Calculated properties

compound, system, method, remark, result
α-cristobalite SiO2(101) surface with 4.9 single silanol groups per nm², "C atom (in C10H26MoN3O; bonded to N and 3 C; one of 2 alike) of the adsorbed product of the step O-Mo(NtBu)2(NMe2)* + H2O → O-Mo(NtBu)(NHtBu)(NMe2)(OH)* (earlier: Mo(NtBu)2(NMe2)2 binds at O-H and loses NMe2 as HNMe2), coverage 0.61 per nm²", r²SCAN ΔSCF on r²SCAN+rVV10 geometries, "its lab check passed, but had no case like this; the product may have lower forms", "C 1s core-level binding energy (CLBE, from the surface's pre-adsorption vacuum level, aligned to one measured peak) 291.69 eV"
bare GaAs (110) substrate, "C atom (bonded to 2 H, C and Al; one of 2 alike) of intact adsorbed AlEt3, coverage 0.74 per nm²", r²SCAN ΔSCF on r²SCAN+rVV10 geometries, "its lab check passed, but had no case like this; partly dissociated, with a bond stretched by over 18%", "C 1s core-level binding energy (CLBE, from the surface's pre-adsorption vacuum level, aligned to one measured peak) 288.52 eV"
Ru(0001) slab with an ordered (2×2) overlayer of O adatoms in threefold hcp positions (¼ monolayer), "C atom (in CH3ClSi; bonded to 3 H and Si) of reacted SiMeCl3 (split into CH3ClSi (on O and Ru) and 2 × Cl (on Ru)), coverage 0.99 per nm²", RPBE ΔSCF on r²SCAN+rVV10 geometries, "its lab check passed, but had no case like this; other products may be lower", "EB(C 1s) (EF = 0, calibrated to one experimental line) 283.83 eV"
hydroxylated anatase TiO2(001) at a terminal OH coverage of 4.7 nm⁻², "C atom (in CHO2; bonded to H and 2 O) of the adsorbed product of the step OH* + HCOOH → O2CH* + H2O, coverage 0.78 per nm²", PBEsol ΔSCF on r²SCAN+rVV10 geometries, "the real surface's full reconstruction is left out; the product may have lower forms; less sure, as electrons probably drifted into a level that the hole pulls down", "C 1s core-level binding energy (CLBE, from the surface's pre-adsorption vacuum level, aligned to one measured peak) 294.39 eV"
bare Cu2O (111) substrate, "C atom (bonded to H and 2 C, and to Cu of the surface) of intact adsorbed hexafluoroacetylacetone (enol), coverage 0.81 per nm²", r²SCAN ΔSCF on r²SCAN+rVV10 geometries, "its lab check passed, but had no case like this; another termination may be more stable; the surface is metastable, as it has a lower form; includes a rearrangement of the slab; at best metastable, as a reacted form is lower", "C 1s core-level binding energy (CLBE, from the surface's pre-adsorption vacuum level, aligned to one measured peak) 289.61 eV"
bare (111) surface of cubic bixbyite In2O3, "C atom (bonded to 3 H and C) of intact adsorbed EtSH, coverage 0.56 per nm²", HSE06 ΔSCF on r²SCAN+rVV10 geometries, "its lab check passed, but had no case like this; at best metastable, as a reacted form is lower", "C 1s core-level binding energy (CLBE, from the surface's pre-adsorption vacuum level, aligned to one measured peak) 290.62 eV"
pristine Pd(111), "C atom (bonded to 3 H and C) of intact adsorbed acetic acid, coverage 0.95 per nm²", PBEsol ΔSCF on r²SCAN+rVV10 geometries, "the hole is probably overscreened in this small cell; a charge-transfer final state, so the main line may lie higher", "EB(C 1s) (EF = 0, calibrated to one experimental line) 285.54 eV"
pristine W(110), "C atom (bonded to 2 H and 2 C) of intact adsorbed butanal, coverage 0.88 per nm²", RPBE ΔSCF on r²SCAN+rVV10 geometries, "its lab check passed, but had no case like this", "EB(C 1s) (EF = 0, calibrated to one experimental line) 285.06 eV"
bare rutile SnO2(110), "C atom (in C2H3O2; bonded to 2 O and C) of reacted acetic acid (split into C2H3O2 (on Sn) and H (on O)), coverage 0.78 per nm²", HSE06 ΔSCF on r²SCAN+rVV10 geometries, "its lab check passed, but had no case like this; other products may be lower; less sure, as electrons probably drifted into a level that the hole pulls down", "C 1s core-level binding energy (CLBE, from the surface's pre-adsorption vacuum level, aligned to one measured peak) 295.65 eV"
bare monoclinic HfO2(-111), "C atom (bonded to 3 H and C; one of 2 alike) of intact adsorbed acetone, coverage 0.76 per nm²", PBEsol ΔSCF on r²SCAN+rVV10 geometries, "its lab check passed, but had no case like this; a bond of the surface opens", "C 1s core-level binding energy (CLBE, from the surface's pre-adsorption vacuum level, aligned to one measured peak) 289.55 eV"
clean C54 TiSi2(001) surface, "C atom (bonded to 3 H and N; one of 6 alike) of intact adsorbed ZrCp(NMe2)3, coverage 0.64 per nm²", PBEsol ΔSCF on r²SCAN+rVV10 geometries, "its lab check passed, but had no case like this; the thin slab distorts; the surface is metastable, as it has a lower form; at best metastable, as a reacted form is lower", "EB(C 1s) (EF = 0, calibrated to one experimental line) 285.81 eV"
clean α-Al2O3(0001), "C atom (bonded to 2 H, N and C; one of 2 alike) of intact adsorbed HNEt2, coverage 0.73 per nm²", HSE06 ΔSCF on r²SCAN+rVV10 geometries, -, "C 1s core-level binding energy (CLBE, from the surface's pre-adsorption vacuum level, aligned to one measured peak) 291.59 eV"
pristine Al(111), "C atom (bonded to 3 F and C; one of 2 alike) of intact adsorbed hexafluoroacetylacetone (enol), coverage 0.91 per nm²", PBEsol ΔSCF on r²SCAN+rVV10 geometries, "its lab check passed, but had no case like this", "EB(C 1s) (EF = 0, calibrated to one experimental line) 291.85 eV"
pristine Cu(100), "C atom (in C5O5W; bonded to O and W, and to Cu of the surface; one of 4 alike) of reacted W(CO)6 (split into C5O5W (on Cu) and CO (on Cu)), coverage 0.99 per nm²", RPBE ΔSCF on r²SCAN+rVV10 geometries, "its lab check passed, but had no case like this; other products may be lower", "EB(C 1s) (EF = 0, calibrated to one experimental line) 285.82 eV"
pristine Pt(111), "C atom (in C12H9Co2O6; bonded to 4 C) of reacted dicobalt hexacarbonyl tert-butylacetylene (split into C12H9Co2O6 (on Pt) and H (on Pt)), coverage 0.94 per nm²", r²SCAN ΔSCF on r²SCAN+rVV10 geometries, "its lab check passed, but had no case like this; other products may be lower", "EB(C 1s) (EF = 0, calibrated to one experimental line) 284.30 eV"
bare Si(100) p(2×2) surface with tilted dimers, "C atom (in C8H21N2Si; bonded to 3 C and N; C-C 1.52 to 1.53 Å, C-N 1.53 Å) of reacted SiH2(NHtBu)2 (split into C8H21N2Si (on Si) and H (on Si)), coverage 0.42 per nm²", PBEsol ΔSCF on r²SCAN+rVV10 geometries, "its lab check passed, but had no case like this; other products may be lower", "C 1s core-level binding energy (CLBE, from the surface's pre-adsorption vacuum level, aligned to one measured peak) 291.59 eV"
bare TiN (100) substrate, "C atom (in C4H10Ga; bonded to 3 H and C; one of 2 alike) of the adsorbed product of the step GaEt3 → GaEt2* + Et*, coverage 0.86 per nm²", RPBE ΔSCF on r²SCAN+rVV10 geometries, "its lab check passed, but had no case like this; the product may have lower forms; the hole is probably overscreened in this small cell; a charge-transfer final state, so the main line may lie higher", "EB(C 1s) (EF = 0, calibrated to one experimental line) 285.55 eV"
dimerized (100) surface of Si0.5Ge0.5 with (2×1) periodicity and one chlorine atom adsorbed on each dimer atom, "C atom (in C4H10Ga; bonded to 3 H and C; one of 2 alike) of reacted GaEt3 (split into C4H10ClGa (with Cl from the slab, on Cl) and C2H5 (on Ge)), coverage 0.82 per nm²", PBEsol ΔSCF on r²SCAN+rVV10 geometries, "its lab check passed, but had no case like this; one random arrangement of the alloy; other products may be lower", "C 1s core-level binding energy (CLBE, from the surface's pre-adsorption vacuum level, aligned to one measured peak) 290.03 eV"
"hydroxylated monoclinic ZrO2(-111), with 4.5 bridging OH per nm²", "C atom (bonded to 2 H and 2 C) of intact adsorbed Si(nPr)Cl3, coverage 0.75 per nm²", r²SCAN ΔSCF on r²SCAN+rVV10 geometries, "its lab check passed, but had no case like this; partly dissociated, with a bond stretched by over 18%; at best metastable, as a reacted form is lower; a bond of the surface opens", "C 1s core-level binding energy (CLBE, from the surface's pre-adsorption vacuum level, aligned to one measured peak) 289.20 eV"
amorphous InGaZnO4 with 6.9 OH groups/nm², "C atom (bonded to 3 C) of intact adsorbed Pt(MeCp)Me3, coverage 0.86 per nm²", r²SCAN ΔSCF on r²SCAN+rVV10 geometries, "its lab check passed, but had no case like this; one small patch, and a learned potential made the glass; the surface is metastable, as it has a lower form; partly dissociated, with a bond stretched by over 18%; a bond of the surface opens", "C 1s core-level binding energy (CLBE, from the surface's pre-adsorption vacuum level, aligned to one measured peak) 288.88 eV"
bare In0.5Ga0.5As (110) substrate, "C atom (in C2H6Ga; bonded to 3 H and Ga; one of 2 alike) of reacted GaMe3 (split into C2H6Ga (on As) and CH3 (on Ga)), coverage 0.69 per nm²", HSE06 ΔSCF on r²SCAN+rVV10 geometries, "its lab check passed, but had no case like this; the alloy is an ordered stand-in; other products may be lower", "C 1s core-level binding energy (CLBE, from the surface's pre-adsorption vacuum level, aligned to one measured peak) 288.70 eV"
"distorted, bare (100) slab of cubic TaN", "C atom (bonded to H and 2 C, and to Ta of the surface; C-C 1.45 to 1.46 Å, C-surface Ta 2.36 Å; one of 2 alike) of intact adsorbed CoCp2, coverage 0.65 per nm²", r²SCAN ΔSCF on r²SCAN+rVV10 geometries, "its lab check passed, but had no case like this; the thin slab distorts; the surface is metastable, as it has a lower form; partly dissociated, with a bond stretched by over 18%; the slab is probably too thin, so it may be 0.4 eV off", "EB(C 1s) (EF = 0, calibrated to one experimental line) 284.07 eV"
pristine Mo(110), "C atom (bonded to O and S, and to 2 Mo of the surface) of intact adsorbed COS, coverage 0.89 per nm²", RPBE ΔSCF on r²SCAN+rVV10 geometries, "its lab check passed, but had no case like this; partly dissociated, with a bond stretched by over 18%; at best metastable, as a reacted form is lower", "EB(C 1s) (EF = 0, calibrated to one experimental line) 284.86 eV"
"bare Ge(100), with buckled dimers (p(2×2))", "C atom (in C2H6N; bonded to 3 H and N; one of 2 alike) of reacted Ta(NMe2)5 (split into C8H24N4Ta (on Ge) and C2H6N (on Ge)), coverage 0.78 per nm²", r²SCAN ΔSCF on r²SCAN+rVV10 geometries, "its lab check passed, but had no case like this; other products may be lower", "C 1s core-level binding energy (CLBE, from the surface's pre-adsorption vacuum level, aligned to one measured peak) 289.98 eV"